First-principles data

Task: estimate the PET-MAD-S 1.6+D3(BJ) (machine-learned potential) result for Fr2NaAgS2 in C2/m, no. 12.
Answer: energy relative to the composition-weighted average of FrAgS and FrNaS in their Cmcm forms -6.405 meV per atom